Calculated properties

## C40 CrSi2 in #180, Co incorporated on the Si sublattice, 1 in 18
rev-vdW-DF2 results
remark: doubtful: it includes the strain energy of another functional's geometry
ΔE_sub: 0.9 eV

## La3ZnIn2 in #164
r2SCAN+D3(BJ)+SOC results
remark: doubtful: it includes the strain energy of another functional's geometry
heat of formation: -0.5 eV per atom

## Mg2Zn3SSe4 in R3m
EV93 results
average electron effective mass: 0.21 m_0

## HgAlSCl in #156, Tl incorporated on the Hg sublattice, 1 in 9
r2SCAN+D3(BJ) results
lattice constant a: 3.584 Å
c lattice constant: 9.191 Å
mean dopant-site bond length (CN = 12): 3.705 Å
relative change in volume per atom: -1.178 %

## Nb2PtSi2 in #127, neutral Si-on-Pt antisite defect, 30-atom cell
r2SCAN+rVV10 results
density of states N(E) averaged over approximately E_F ± 0.4 eV: 0.517 states/eV per atom

## C54-TiSi2, W incorporated on the Si sublattice, 1 in 24
DFT-PBEsol results
density of states N(E) averaged over approximately E_F ± 0.4 eV: 0.419 states/eV per atom

## MgCN2 in #122, B incorporated on the C sublattice, 1 in 8
r2SCAN+rVV10 results
ΔE_sub: 0.9 eV

## Bi3SbSe3Te3 in #8, Hf incorporated on the Bi sublattice (site 2 of 3), 1 in 9
r2SCAN+rVV10 results
theoretical largest energy gap near the Fermi level: 0.498 eV
theoretical energy gap between occupied and unoccupied states: 0.000 eV

## CaMg2Cu4 in I4/mcm, (100) surface, 7.7 Å film
hybrid DFT (HSE06) results
remark: doubtful
density of states N(E) averaged over approximately E_F ± 0.2 eV: 0.268 states/eV per atom

## Mn3Fe2Ge3 in #69
rVV10 results
magnetic moment per atom: 0.4 Bohr magnetons per atom

## Cu3Au-type CrPt3, Sn incorporated on the Cr sublattice, 1 in 8
DFT (r2SCAN) results
remark: doubtful
cell spin magnetic moment: 21.81 μB

## ordered In0.5Al0.5P0.5Sb0.5 in #17
PET-OMat-S (machine-learned potential) results
Hill-averaged shear modulus G_H: 28.19 GPa
Hill Young's modulus E_H: 71.81 GPa
Poisson's ratio ν_H in the Hill approximation: 0.274
calculated Vickers hardness (empirical relation): 4.257 GPa

## Sc2FeAg in #123, (110) surface, 4.4 Å film
PBEsol+DMFT results
theoretical E_g: 0.0 eV

## MgMnF4 in #15, (110) surface, 9.2 Å film
hybrid DFT (HSE06) results
surface formation energy: 0.5 J m⁻²

## FeB2O4 in #15, Al incorporated on the Fe sublattice, 1 in 4
DFT (r2SCAN) results
remark: not the ground state
theoretical largest energy gap near the Fermi level: 0.838 eV
theoretical energy gap between occupied and unoccupied states: 0.838 eV

## Sc5Al3 in I4/mmm
DFT-PBEsol results
heat of formation: -0.4 eV per atom